Computed values

Calculations on an H atom (neighbours Zn at 2.08 Å (which has 3 O); nearest O at 2.37 and 2.62 Å; H at 0.764 Å) at an O vacancy holding two H (charge +1; as H2; the missing O was bonded to 2 Ga and 2 Zn; nearest metals Ga at 1.9 Å, Zn at 2.4 Å, Zn at 3.0 Å, Zn at 3.0 Å and Ga at 3.1 Å) in amorphous GaZnO_x (Ga/Zn = 1/1) with HSE06 on r2SCAN geometries (remark: a learned potential made the glass; this form is never the stable one in HSE06) yield a s-projected atomic spin population (PAW sphere) of 0.013 electrons.
With r2SCAN, we obtain for an O atom (neighbours Ga at 1.86 Å (which has 4 O), Ga at 1.91 Å (4 O), In at 2.30 Å (5 O); 3.17 Å from the defect) at an O vacancy (charge +1; the missing O was bonded to 1 In and 2 Zn; nearest metals Zn at 2.1 Å, Zn at 2.2 Å, In at 2.2 Å, Zn at 3.5 Å and In at 5.0 Å) in amorphous InGaZnO4 with a low mass density of 5.24 g cm⁻³ (remark: a learned potential made the glass; this form is never the stable one in HSE06) a s-projected atomic spin population (PAW sphere) of 0.006 electrons and a p component of the local spin magnetization in the PAW sphere of 0.032 electrons.
Calculations on an O atom (neighbours Zn at 1.97 Å (which has 4 O), In at 2.17 Å (6 O), In at 2.18 Å (6 O), In at 2.25 Å (6 O); 2.49 Å from the defect) with the most spin in its sphere at interstitial H (charge 0; as H on metal; nearest metals Zn at 1.7 Å, In at 1.9 Å, In at 3.4 Å, In at 3.5 Å and Zn at 3.6 Å) in a-In–Ga–Zn–O with cation ratio In:Ga:Zn = 3:1:1 with LAK on r2SCAN geometries (remark: a learned potential made the glass; the structure isn't a minimum in HSE06; this form is never the stable one in HSE06) yield a s-projected atomic spin population (PAW sphere) of 0.006 electrons and a p component of the local spin magnetization in the PAW sphere of 0.204 electrons.
With r2SCAN, we obtain for a Zn atom (neighbours O at 1.84, 1.85 and 1.93 Å; nearest metal Zn at 2.78 Å; 4.46 Å from the defect) at an O vacancy (charge +1; the missing O was bonded to 5 Zn; nearest metals Zn at 2.2 Å, Zn at 2.2 Å, Zn at 2.3 Å, Zn at 2.4 Å and Zn at 2.7 Å) in amorphous GaZnO_x (Ga/Zn = 1/5) (remark: a learned potential made the glass; it may ionize in a larger cell; this form is never the stable one in HSE06) a s-projected atomic spin population (PAW sphere) of 0.003 electrons, a p component of the local spin magnetization in the PAW sphere of 0.003 electrons and a d component of the site-projected spin magnetisation (PAW sphere) of 0.003 electrons.
Calculations on an O atom (neighbours Zn at 1.95 Å (which has 4 O), Zn at 1.98 Å (4 O), Zn at 2.04 Å (5 O), In at 2.21 Å (4 O); 3.39 Å from the defect) at an O vacancy (charge +1; the missing O was bonded to 1 In, 1 Ga and 2 Zn; nearest metals Ga at 1.9 Å, In at 2.0 Å, Zn at 2.0 Å, Zn at 2.8 Å and Zn at 2.9 Å) in a-In–Ga–Zn–O with cation ratio In:Ga:Zn = 5:1:6 with r2SCAN (remark: a learned potential made the glass; it may ionize in a larger cell; this form is never the stable one in HSE06) yield a s-projected atomic spin population (PAW sphere) of 0.004 electrons and a p component of the local spin magnetization in the PAW sphere of 0.043 electrons.
With LAK on r2SCAN geometries, we obtain for an O atom (neighbours Ga at 1.88 Å (which has 5 O), Ga at 1.90 Å (5 O), Ga at 1.95 Å (5 O); H at 2.21 Å; 2.21 Å from the defect) at interstitial H (charge 0; as H on metal; nearest metals Ga at 1.8 Å, Ga at 2.5 Å, Ga at 2.5 Å, Ga at 2.8 Å and Ga at 3.0 Å) in non-crystalline Ga2O3 (remark: a learned potential made the glass; this form is never the stable one in HSE06) a s-projected atomic spin population (PAW sphere) of 0.006 electrons and a p component of the local spin magnetization in the PAW sphere of 0.060 electrons.
Calculations on an O atom (neighbours In at 2.15 Å (which has 4 O), In at 2.17 Å (5 O), In at 2.23 Å (4 O); 4.99 Å from the defect) with the most spin in its sphere at an O vacancy (charge +1; the missing O was bonded to 2 In and 2 Zn; nearest metals Zn at 2.1 Å, Zn at 2.2 Å, In at 2.3 Å, In at 2.6 Å and Zn at 3.3 Å) in amorphous InZnO_x (In/Zn = 1/2) with LAK on r2SCAN geometries (remark: a learned potential made the glass; it may ionize in a larger cell; this form is never the stable one in HSE06) yield a s-projected atomic spin population (PAW sphere) of 0.013 electrons and a p component of the local spin magnetization in the PAW sphere of 0.138 electrons.
Calculations on a Ga atom (neighbours O at 1.82, 1.87 and 1.94 Å; nearest metal Zn at 2.88 Å; 1.89 Å from the defect) with the most spin in its sphere at an O vacancy (charge +1; the missing O was bonded to 1 In, 1 Ga and 1 Zn; nearest metals Ga at 1.9 Å, Zn at 2.3 Å, In at 2.6 Å, Zn at 3.0 Å and In at 3.5 Å) in a-In–Ga–Zn–O with cation ratio In:Ga:Zn = 4:2:3 with LAK on r2SCAN geometries (remark: a learned potential made the glass; it may ionize in a larger cell; this form is never the stable one in HSE06) yield a s-projected atomic spin population (PAW sphere) of 0.149 electrons, a p component of the local spin magnetization in the PAW sphere of 0.125 electrons and a d component of the site-projected spin magnetisation (PAW sphere) of -0.002 electrons.
Calculations on an In atom (neighbours O at 2.04, 2.14, 2.22 and 2.23 Å; nearest metal Ga at 3.17 Å; 1.97 Å from the defect) with the most spin in its sphere at an O vacancy (charge +1; the missing O was bonded to 4 In; nearest metals In at 2.0 Å, In at 2.3 Å, In at 2.6 Å, In at 3.4 Å and In at 3.9 Å) in amorphous InGaO_x (In/Ga = 3/1) with LAK on r2SCAN geometries (remark: a learned potential made the glass; it may ionize in a larger cell; this form is never the stable one in HSE06) yield a s-projected atomic spin population (PAW sphere) of 0.070 electrons, a p component of the local spin magnetization in the PAW sphere of 0.066 electrons and a d component of the site-projected spin magnetisation (PAW sphere) of 0.008 electrons.
With LAK on r2SCAN geometries, we obtain for an In atom (neighbours O at 2.10, 2.15, 2.15, 2.16 and 2.28 Å; nearest metal Ga at 3.01 Å; 2.02 Å from the defect) at an O vacancy (charge +1; the missing O was bonded to 2 In and 2 Ga; nearest metals Ga at 1.7 Å, In at 2.0 Å, In at 2.4 Å, Ga at 2.5 Å and Ga at 3.4 Å) in amorphous InGaO_x (In/Ga = 1/2) (remark: a learned potential made the glass; this form is never the stable one in HSE06) a s-projected atomic spin population (PAW sphere) of 0.038 electrons, a p component of the local spin magnetization in the PAW sphere of 0.045 electrons and a d component of the site-projected spin magnetisation (PAW sphere) of 0.016 electrons.
With r2SCAN, we obtain for a Ga atom (neighbours O at 1.86, 1.86 and 1.87 Å; H at 1.60 Å; nearest metal Zn at 2.84 Å; 1.6 Å from the defect) at an O vacancy holding two H (charge +1; as one H on metal and a hydroxyl; the missing O was bonded to 2 Ga and 2 Zn; nearest metals Zn at 1.7 Å, Ga at 1.9 Å, Ga at 2.3 Å, Zn at 2.5 Å and Ga at 3.4 Å) in a-In–Ga–Zn–O with cation ratio In:Ga:Zn = 1:3:2 (remark: a learned potential made the glass; it may ionize in a larger cell; this form is never the stable one in HSE06) a s-projected atomic spin population (PAW sphere) of 0.025 electrons, a p component of the local spin magnetization in the PAW sphere of 0.025 electrons and a d component of the site-projected spin magnetisation (PAW sphere) of 0.003 electrons.
With LAK on r2SCAN geometries, we obtain for an O atom (neighbours Ga at 1.87 Å (which has 4 O), In at 2.10 Å (6 O), In at 2.11 Å (6 O); H at 2.11 Å; 2.11 Å from the defect) at interstitial H (charge 0; as H on metal; nearest metals Ga at 1.9 Å, Ga at 2.5 Å, In at 2.7 Å, Ga at 2.7 Å and In at 2.7 Å) in amorphous In-Ga oxide (In:Ga = 1:1) (remark: a learned potential made the glass; this form is never the stable one in HSE06) a s-projected atomic spin population (PAW sphere) of 0.006 electrons and a p component of the local spin magnetization in the PAW sphere of 0.161 electrons.
With HSE06 on r2SCAN geometries, we obtain for a Zn atom (neighbours O at 1.94, 1.96, 1.96 and 2.03 Å; nearest metal Zn at 2.64 Å; 3.41 Å from the defect) at an O vacancy (charge +1; the missing O was bonded to 1 Ga and 2 Zn; nearest metals Ga at 1.7 Å, Zn at 1.9 Å, Zn at 2.8 Å, Ga at 3.3 Å and Zn at 3.4 Å) in a-In–Ga–Zn–O with cation ratio In:Ga:Zn = 1:1:4 (remark: a learned potential made the glass; this form is never the stable one in HSE06) a s-projected atomic spin population (PAW sphere) of -0.002 electrons, a p component of the local spin magnetization in the PAW sphere of -0.002 electrons and a d component of the site-projected spin magnetisation (PAW sphere) of 0.001 electrons.
Calculations on an In atom (neighbours O at 2.07, 2.08, 2.11, 2.16 and 2.24 Å; nearest metal Zn at 3.12 Å; 3.38 Å from the defect) at interstitial H (charge 0; as H on metal; nearest metals In at 1.9 Å, Ga at 2.5 Å, In at 3.0 Å, Zn at 3.2 Å and In at 3.3 Å) in a-In–Ga–Zn–O with cation ratio In:Ga:Zn = 2:1:1 with r2SCAN (remark: a learned potential made the glass; the structure isn't a minimum in HSE06; this form is never the stable one in HSE06) yield a s-projected atomic spin population (PAW sphere) of -0.002 electrons, a p component of the local spin magnetization in the PAW sphere of -0.002 electrons and a d component of the site-projected spin magnetisation (PAW sphere) of 0.001 electrons.
Calculations on a Ga atom (neighbours O at 1.85, 1.87 and 1.95 Å; nearest metal Zn at 2.81 Å; 1.97 Å from the defect) with the most spin in its sphere at an O vacancy holding one H (charge 0; as H on metal; the missing O was bonded to 2 Ga and 1 Zn; nearest metals Zn at 1.9 Å, Ga at 2.0 Å, Ga at 2.0 Å, Zn at 2.5 Å and Ga at 3.3 Å) in amorphous Ga-Zn oxide (Ga:Zn = 1:2) with LAK on r2SCAN geometries (remark: a learned potential made the glass; it may ionize in a larger cell; this form is never the stable one in HSE06) yield a s-projected atomic spin population (PAW sphere) of 0.125 electrons, a p component of the local spin magnetization in the PAW sphere of 0.111 electrons and a d component of the site-projected spin magnetisation (PAW sphere) of 0.010 electrons.
With HSE06 on r2SCAN geometries, we obtain for a Zn atom (neighbours O at 1.94, 1.95, 2.03 and 2.04 Å; H at 1.85 Å; nearest metal In at 2.85 Å; 1.85 Å from the defect) at interstitial H (charge 0; as H on metal; nearest metals Zn at 1.8 Å, Zn at 2.0 Å, In at 2.3 Å, In at 3.0 Å and Zn at 3.1 Å) in amorphous InZnO_x (In/Zn = 1/3) (remark: a learned potential made the glass; the structure isn't a minimum in HSE06; this form is never the stable one in HSE06) a s-projected atomic spin population (PAW sphere) of -0.009 electrons, a p component of the local spin magnetization in the PAW sphere of -0.003 electrons and a d component of the site-projected spin magnetisation (PAW sphere) of 0.042 electrons.